Computed values

HfO₂ with the monoclinic P21/c structure and 6.25% cationic substitution by Ce, unstressed, disorder represented by a single Hf₃₀Ce₂O₆₄ quasirandom cell; r2SCAN+rVV10; tr(ε^S)/3 (static, relative) 18.2; smallest principal component of the clamped static dielectric tensor 15.2; intermediate principal static κ at fixed strain 18.9; maximum principal value of the clamped static dielectric tensor (constant strain) 20.6
Sn-doped, O-deficient polar orthorhombic Pca2_1 ZrO₂ with Sn on 3.12% of cation sites and uncompensated vacancies on 3.12% of O sites, mechanically free, single Zr₃₁SnO₆₂ SQS, monodomain, long axis as 1, polarization as 3, sign of P taken from the fluorite reference; GGA-PBEsol (remark: not checked against measurements); d33 -3.0 pm/V; d31 -2.6 pm/V; d32 -4.2 pm/V; d15 -4.5 pm/V; d24 10.0 pm/V; effective piezoelectric coefficient d33,f of a clamped film along c -5.28 pm/V